crystal	symmetry	case	theory	remark	result
polar orthorhombic (Pca21) HfO$_2$ with Sc on 6.25% of the cation sites and compensating vacancies on 1.56% of the O sites	-	ε = +2% (biaxial), (111) film, Hf$_{30}$Sc$_2$O$_{63}$ SQS supercell, uniform P reversal, spacer and polar layers trading places	HSE06 on r²SCAN+rVV10 geometries	another path to the same state is lower	calculated band gap (at the transition state) 5.37 eV
Int-1 of the acidic (H$_3$O⁺) hydrolysis of Ge–O in the GeO$_2$ model cluster Ge(OH)$_3$–OGe(OH)$_3$ (aqueous)	-	2 further explicit waters, etchant at 1 mol/L, associative path; at this point: adduct	B3LYP-D4/C-PCM	-	Ge-O distance (bond to the leaving group) 1.787 Å
α-cristobalite SiO2(101) with 4.9 single silanols per nm²	-	reaction Si-O-H* + Sn(NMe2)4 → Si-O-Sn(NMe2)3* + HNMe2 (next cycle's ligand exchange; following O-H* + SiCl4 → O-SiCl3* + HCl and then O-SiCl3* + H2O → O-SiCl2(OH)* + HCl and then O-SiCl2(OH)* + H2O → O-SiCl(OH)2* + HCl and then O-SiCl(OH)2* + H2O → O-Si(OH)3* + HCl; the grafted Si is bonded to one O of the surface), 1.63 nm² cell	r²SCAN+rVV10	-	highest occupied level of the slab (before the step, relative to vacuum) -7.95 eV; lowest unoccupied level of the slab (before the step, relative to vacuum) -1.39 eV; change in the cell's outward dipole (at the transition state, from the surface before the step) 0.67 e Å
gaseous InCl(OH)2	-	name: chlorodihydroxoindium	G0W0@ωB97X-D3(BJ)//ωB97X-D3(BJ)	not checked against measurements	binding energy of occupied level 2 (counted from the highest, with levels of like energy grouped) 11.8 eV; binding energy of occupied level 3 (counted from the highest, with levels of like energy grouped) 11.9 eV; binding energy of occupied level 4 (counted from the highest, with levels of like energy grouped) 12.4 eV; binding energy of occupied level 5 (counted from the highest, with levels of like energy grouped) 12.7 eV; binding energy of occupied level 6 (counted from the highest, with levels of like energy grouped) 14.3 eV; binding energy of occupied level 7 (counted from the highest, with levels of like energy grouped) 15.8 eV
excess Rh atom in non-crystalline TiSi$_2$O$_6$	-	in charge state +1, E$_F$ = (E$_{VBM}$ + E$_{CBM}$)/2, averaged over the most favourable site per cell	HSE06 on r²SCAN geometries	not checked against measurements; a learned potential made the glass; the glass settled further in some cells	solution energy (against a free Rh atom) -3.12 eV
RuO$_2$	P4$_2$/mnm, no. 136	interstitial Cl (Cl$_{i}$) diffusion, parallel to [001], the direction of highest diffusivity, in Cl$_2$ gas at 1 bar, treated as a dilute solid solution with no compound phases, at equilibrium Cl replaces one O and pushes it off its site	r²SCAN + harmonic transition-state theory	not checked against measurements; run without spin, though r2SCAN would give the crystal moments; one saddle of the network is mostly a move of host atoms, with an assumed prefactor; an unconverged hop may be higher; reaching this path from the most stable site may cost more	log10 of the permeability in atoms/(m s) (100 °C) -66.3; log10 of the permeability in atoms/(m s) (400 °C) -29.0; log10 of the permeability in atoms/(m s) (800 °C) -11.7
bare WC(0001), ending in W	-	ordered monolayer of the carboxylic acid C5H10O2 (R-COOH → RCOO* + ½ H2, R = butyl)	rev-vdW-DF2	this kind of calculation missed its lab check; at one density or more, a carboxylate has bent over, and binds through its carbon too	packing density with the lowest energy per molecule (out of 3.9, 4.55 and 5.47) 5.47 molecules/nm²
TiSi$_2$	Fddd, no. 70	Cd dopant on a Ti site	DFT (r2SCAN)	not checked against measurements	solution energy (against bulk Cd and bulk Ti) 4.25 eV
single Ta adatom at an A step (with a square microfacet) of Ru(0001)	-	-	transition-state theory on RPBE with PBEsol's prefactor	the same calculation in r2SCAN+rVV10 missed its lab check on barriers; the prefactor is assumed, and may be tenfold off	rate per path of descending the step by exchange (25 °C) 1.2e+07 s⁻¹; rate per path of descending the step by exchange (100 °C) 1.4e+08 s⁻¹; rate per path of descending the step by exchange (250 °C) 2.2e+09 s⁻¹; rate per path of descending the step by exchange (400 °C) 1e+10 s⁻¹
reaction Ir(EtCp)(cod)* → Ir(cod)* + (EtCp)* on Ir(211)	-	cod: 1,5-cyclooctadiene	r²SCAN+rVV10//rev-vdW-DF2	the same calculation in rev-vdW-DF2 missed its lab check; an adsorbate's ring lies on the surface, and has nearly left its metal	activation barrier from the adsorbed reactant 0.57 eV
indium gallium oxide (amorphous, 1 In per 1 Ga)	-	O atom (bonded to 1 In and 2 Ga; 2.96 Å from the defect) at interstitial H (charge -1; as a hydroxyl; nearest metals Ga at 2.4 Å, In at 2.7 Å, In at 2.8 Å, Ga at 3.0 Å and Ga at 3.1 Å)	DFT (r2SCAN)	such values missed their lab check; a learned potential made the glass; it may ionize in a larger cell; metals trap two of the electrons, and in HSE06 such forms are almost never as stable as charge +1	quadrupole coupling C_Q of ¹⁷O 4.27 MHz; field-gradient asymmetry η 0.36
beta-Ga2O3	C2/m	S on O's site next to a vacancy of Ga, on the Ga site with 4 O neighbours at a mean 1.84 Å and the O site with 3 Ga neighbours at a mean 1.87 Å, net spin 1 μB at charge +2 and 0 μB at charge +1, in a metastable form at charge +1	HISS	it has rearranged away from the named sites; one charge is never the lowest (negative U); the same atoms are lower as another defect; the host also self-traps holes; such values missed their lab check	emission width at 0 K (hole capture at charge +1) 0.56 eV